With DFT-PBEsol, we obtain for PdTl$_2$F$_6$ (Fm$\bar{3}$m, #225) (uniaxial strain ε = -0.75% along [110]) an atomic volume of 17.2 Å³/atom.

With PET-MAD-S 1.6 (machine-learned potential), we obtain for MgCd$_2$Zn$_2$Te$_5$ (I$\bar{4}$m2, #119) a Voigt–Reuss–Hill shear modulus of 17.18 GPa, an E$_{VRH}$ of 45.20 GPa, a single-crystal elastic constant C11 of 68.31 GPa, a single-crystal elastic constant C12 of 19.53 GPa, a single-crystal elastic constant C13 of 33.42 GPa and a single-crystal elastic constant C33 of 57.37 GPa.

Calculations on Ca$_4$Pd$_4$MgZn (C2/m, #12) with DFT (LDA) yield a near-Fermi-level density of states (DOS, window half-width ≈ 0.2 eV) of 0.404 states/eV per atom.

With PBE0-1/3, we obtain for Rb3KSe2 (P-4m2) a calculated minimum direct band gap of 3.965 eV.

With DFT-PBEsol, we obtain for CaTaNbO$_6$ (Cm, #8) (remark: doubtful) a directionally averaged hole effective mass (harmonic mean) of 1.397 m_0.

Calculations on GaAl$_2$P$_3$ (Immm, #71) with DFT-r2SCAN yield an atomic volume of 16.4 Å³/atom.

Calculations on AlIn$_2$Se$_2$S$_2$ (C2/m, #12) with SG4 yield an enthalpy of formation of -0.57 eV/atom.

With PET-OMat-S (machine-learned potential), we obtain for LaZr$_2$Ni (P4/mmm, #123) an enthalpy of formation of -0.06 eV/atom.

With DFT-PBEsol, we obtain for Cd$_2$Si$_2$PSbAs$_2$ (C2, #5) (uniaxial strain ε = -1% along [010]) (remark: without LO-TO splitting) a maximum zone-center phonon frequency (no LO-TO splitting) of 446 cm^-1.

Calculations on In$_2$Al$_2$AsSb$_3$ (P$\bar{4}$m2, #115) with DFT-HSE06 yield a minimum optical phonon frequency ω$_{min}$ at the Γ point (imaginary modes negative) of 48.65 cm^-1.

Calculations on K3Ta2PO9 (P-3m1) with MACE-MPA-0 (machine-learned potential) yield a compression modulus of 186 GPa.

With SG4, we obtain for Ga$_4$P$_2$AsSb (P3m1, #156) (uniaxially strained by +2% along [1$\bar{1}$00], zero transverse strain) a minimum optical phonon frequency ω$_{min}$ at the Γ point (imaginary modes negative) of 39.09 cm^-1.

Calculations on CaMgLuWO$_6$ (Cm, #8) with r2SCAN+D3(BJ) yield an atomic volume of 12.1 Å³/atom.

Calculations on V3C2N (Immm) with DFT-PBEsol yield a near-Fermi-level density of states (DOS, window half-width ≈ 0.2 eV) of 0.607 states/eV per atom, a Voigt–Reuss–Hill shear modulus of 217.8 GPa, an E$_{VRH}$ of 535.8 GPa, a ν$_H$ of 0.230, a polycrystalline P-wave velocity of 10.08 km s⁻¹ and a v$_t$ (polycrystal) of 5.968 km s⁻¹.

With DFT-PBEsol, we obtain for BaCaPd$_2$O$_6$ (Amm2, #38) an atomic volume of 12.2 Å³/atom.

With DFT-r2SCAN, we obtain for aluminium niobate (Pnc2, #30) (uniaxially strained by +2.4% along [100], zero transverse strain) a strain energy E$_s$ of 7.138 meV/atom and a uniaxial stress (tension positive) of 9.308 GPa.

With DFT-PBEsol, we obtain for Sr$_2$Sn$_4$Te$_5$S (C2/m, #12) an atomic volume of 31.6 Å³/atom.

With DFT-HSE06, we obtain for hexagonal tungsten carbide (shear strain of +4.5% between the [0001] and [11$\bar{2}$0] directions) a calculated band gap E$_g$ of 0.00 eV. Experiment gives unstrained WC (P-6m2) a band gap of 0 eV (a metal, no gap).

With PET-OMat-S (machine-learned potential), we obtain for NiCu4Al5 (P4/mmm) a single-crystal elastic constant C44 of 64.33 GPa and a ν$_H$ of 0.395.

With DFT-HSE06, we obtain for TiTaMo$_2$ (F$\bar{4}$3m, #216) a minimum optical phonon frequency ω$_{min}$ at the Γ point (imaginary modes negative) of 156.3 cm^-1.

Calculations on Ga$_2$PbBr$_6$ (R3, #146) (under biaxial strain of -1.5% in the (0001) plane) with r2SCANh yield a calculated minimum direct band gap of 3.558 eV.

Calculations on magnesium gallate (Cmcm, #63) (constrained to the MgAl$_2$O$_4$ lattice) with HSE06+BSE yield an index of refraction n at a wavelength of 589 nm accounting for electron-hole attraction of 1.901. When unstrained MgGa2O4 (spinel, Fd-3m) is measured, the refractive index is 2 (single crystal, at 300 nm, ellipsometry).

Calculations on LuSbO$_4$ (C2/m, #12) with r2SCANh+SOC yield a calculated minimum direct band gap of 4.489 eV.

Calculations on Sc$_2$PN (P4/mmm, #123) (at 4.5 gigapascals) with HSE12 yield a minimum optical phonon frequency ω$_{min}$ at the Γ point (imaginary modes negative) of -192.6 cm^-1.